At the r2SCAN ΔSCF on r2SCAN+rVV10 geometries level, a C atom (in CH3; bonded to 3 H, and to Si of the surface) of reacted AlMe2(OiPr) (split into C4H10AlO (on O) and CH3 (on Si)) on amorphous SiO2 with 4.1 OH groups/nm² (coverage 0.69 per nm²) (remark: its lab check passed, but had no case like this; one small patch, and a learned potential made the glass; the surface is metastable, as it has a lower form; other products may be lower) shows a C 1s core-level binding energy (CLBE, from the surface's pre-adsorption vacuum level, aligned to one measured peak) of 290.16 eV.
At the PBEsol ΔSCF on r2SCAN+rVV10 geometries level, a C atom (bonded to H, 2 C and Co, and to Ru of the surface) of intact adsorbed CoCp2 on 0.25 ML O(hcp)/Ru(0001)-(2×2) (coverage 0.99 per nm²) (remark: its lab check passed, but had no case like this) shows a C 1s core-electron binding energy (CEBE) from EF on a scale anchored to one measured line of 285.02 eV.